DFT results

When Rh on Ga's site in zinc-blende GaAs (F-43m) (charge +2, atom: As with 1 Rh at 2.37 Å and 3 Ga at 2.52 Å, 2.4 Å from the defect) is calculated with r2SCAN ΔSCF (remark: such values missed their lab check; one k-point can split like atoms by about 0.3 eV), the initial-state term of ΔE<sub>B</sub>(As 3d) (defective minus perfect crystal) is 0.91 eV.